With PBE0-D3(BJ) on r²SCAN+rVV10 geometries, we obtain for the reaction Si-O + H2 → Si-H + H-O of one molecule with one Si-O bond in amorphous SiOCN containing 11 atomic percent hydrogen (modeled as Si₄₀O₄₀N₁₈C₁₀H₁₄) (at one 1.66 Å bond picked for a low product, with the attacked Si bonded to 2 O, 1 N and 1 C, and the leaving O to 2 Si at an angle of 172° to the bond) (remark: the glass is a bond-switching model) a computed supercell bandgap at the Γ point prior to insertion of the molecule of 6.46 eV, a computed band gap Eg of the simulation cell (Γ point, pre-reactive complex) of 6.49 eV, a computed Eg(Γ) at the transition state of 6.51 eV and a computed supercell band gap at Γ in the product state of 6.60 eV.

With PBE0-D3(BJ) on r²SCAN+rVV10 geometries, we obtain for the reaction Si-N + HF → Si-F + H-N of one molecule with one Si-N bond in amorphous-phase Hf₂Si₂O₅N₂ (attack at Si bearing 2 O and 2 N, one 1.7 Å bond chosen as representative, leaving N attached to 3 Si with its other bonds 122° and 123° from it) (remark: a learned potential made the glass) a computed supercell bandgap at the Γ point prior to insertion of the molecule of 4.85 eV and a computed band gap Eg of the simulation cell (Γ point, pre-reactive complex) of 4.83 eV.

With PBE0-D3(BJ) on r²SCAN+rVV10 geometries, we obtain for the reaction Si-O + HF → Si-F + H-O of one molecule with one Si-O bond in Si₂₇C₁₈O₄₅H₅₄ model of porous organosilicate glass (SiCOH) with two methyls for every three silicon atoms (site selected for a low-energy activated complex, Si–O distance 1.62 Å, first shell of 3 O and 1 C for the attacked Si and 2 Si for the leaving O, Si–O–Si = 136°) (remark: the glass is a bond-switching model; the highest of 2 saddles) a computed Eg(Γ) at the transition state of 7.54 eV.

Calculations on the reaction Si-C + HCl → Si-Cl + H-C of one molecule with one Si-C bond in hydrogenated a-SiCN containing 39 atom % H (Si₃₆N₂₂C₂₈H₅₄ supercell) (at one 1.89 Å bond picked for a low transition state and for a low product, with the attacked Si bonded to 1 H, 1 N and 2 C, and the leaving C to 1 H and 3 Si at angles of 90°, 110° and 146° to the bond) with PBE0-D3(BJ) on r²SCAN+rVV10 geometries (remark: the glass is a bond-switching model) yield a computed supercell bandgap at the Γ point prior to insertion of the molecule of 5.49 eV, a computed band gap Eg of the simulation cell (Γ point, pre-reactive complex) of 5.57 eV and a computed supercell band gap at Γ in the product state of 5.61 eV.